MACE-MPA-0 (machine-learned potential) run on ScTiCo2 (Fm-3m), (110) surface, 6.4 Å film finished: surface energy per unit area = 1.72 J/m²
r2SCAN+rVV10 run on SnSi3O8 (C2), neutral Si vacancy defect (site 1 of 2), 24-atom cell, from the pure elements (remark: doubtful: it includes the strain energy of another functional's geometry) finished: formation energy = 16.61 eV
r²SCAN run on AlFe (Pm-3m), Sn-for-Fe substitution, 1 in 16 (remark: doubtful: the cells may be in different spin or electronic states, so their differences needn't come from the stated change) finished: near-Fermi-level density of states (DOS, window half-width ≈ 0.4 eV) = 0.694 states/eV per atom, spin polarization ratio near the Fermi energy = -60.76 %, total spin moment per cell = 18.29 Bohr magnetons, largest on-site spin moment = 2.276 Bohr magnetons
r2SCAN+D3(BJ)-ATM run on Pd3NbMg2 (P4/mmm) finished: near-Fermi-level density of states (DOS, window half-width ≈ 0.2 eV) = 0.374 states/eV per atom